DFT results

Within DFT-r2SCAN, the (010) surface plane of double perovskite LiLa$_{2}$MoO$_{6}$ is found to have a surface energy of 0.93 J/m^2.